1. CaSi(BO3)2 (R-3), silicon-on-boron antisite (Si_B), optimal growth conditions for forming the defect: r2SCAN with HSE06 band edges formation energy with Fermi level at valence band top (charge +1) -2.86 eV, formation energy with Fermi level at valence band top (charge 0) 3.15 eV, formation energy with Fermi level at valence band top (charge -1) 8.82 eV
2. LiMg2RuH7 (P63/mmc), hydrogen vacancy (V_H), at (x, y, z) = (1/3, 2/3, 0.25), Wyck. 2c, with the crystal's decomposition products as atomic reservoirs: r2SCAN with HSE06 band edges (remark: further charges may be stable) formation energy with Fermi level at valence band top (charge +1) -2.49 eV, formation energy with Fermi level at valence band top (charge 0) 0.89 eV, formation energy with Fermi level at valence band top (charge -1) 4.57 eV
3. Y2ZnS4 (Pnma), fluorine-on-sulfur substitution (F_S), 4c position, (x, y, z) = (0.07, 0.25, 0.74), growth chemical potentials minimizing the defect's E_form: r2SCAN with HSE06 band edges formation energy with Fermi level at valence band top (charge +1) -0.99 eV, formation energy with Fermi level at valence band top (charge 0) 2.16 eV, formation energy with Fermi level at valence band top (charge -1) 4.84 eV, formation energy with Fermi level at valence band top (charge -2) 8.32 eV, formation energy with Fermi level at valence band top (charge -3) 12.20 eV
4. CsAs2Se3 (Pnma), iodine-on-selenium substitution (I_Se), 4c position, (x, y, z) = (0.09, 0.25, 0.59), growth chemical potentials minimizing the defect's E_form: r2SCAN+rVV10 with HSE06 band edges formation energy with Fermi level at valence band top (charge +1) 0.05 eV, formation energy with Fermi level at valence band top (charge 0) 1.26 eV, formation energy with Fermi level at valence band top (charge -1) 2.62 eV